CoB2SnO6 in R-3, Sb substituting for Sn, 1 in 4 | DFT-r2SCAN | substitution energy: 2.4 eV
CeS2 in P4/nmm | DFT-PBEsol | computed band gap: 0.0 eV